DFT results

## TiNi9Sn2 (P4/mmm)
DFT-r2SCAN results
N(E_F) with SOC: 0.39 per eV per atom